When In3P2Sb (space group #8) is calculated with MS0, the calculated highest occupied to lowest unoccupied eigenvalue gap is 0.000 eV.
When Ba8Te4PS15 (space group #8) is calculated with r2SCAN+rVV10, the calculated highest occupied to lowest unoccupied eigenvalue gap is 0.403 eV.
When In substituting for Hg (site 3 of 5) in Hg5ZnTe6 (space group P3m1) (1 in 15) is calculated with DFT-LDA, the calculated highest occupied to lowest unoccupied eigenvalue gap is 0.000 eV.
We ran DD-RSH-CAM on a H substitutional on O (site 1 of 9) in CaSiO3-walstromite (1 in 36) and found that its calculated highest occupied to lowest unoccupied eigenvalue gap is 0.000 eV.